Computed values

| Compound | Space group | System | Functional | Result |
|---|---|---|---|---|
| NbZn2Al | P4/mmm | spin-orbit: if heavy | phonons alone in r²SCAN, at 300 K | resistivity due to phonon scattering at 300 K, calculated with the r2SCAN functional and any correction for spin-orbit interaction 7.38 μΩ cm; electron λ_mfp (300 K, r2SCAN, any SOC correction applied) 25.3 nm |
| Li5Mn4Ga5CrTe15 | Cm | - | r2SCAN | compression modulus 33 GPa |
| CoTiTa2O8 | C2/m | - | r²SCAN+U | formation enthalpy -2.90 eV/atom |
| Li3Pt4Ge | Cmmm | - | r2SCAN | theoretical density 14.00 g/cm³; ΔE vs. competing phases 8 meV atom⁻¹; cohesive energy per atom 4.56 eV/atom; Fermi-level density of states 0.13 per eV per atom |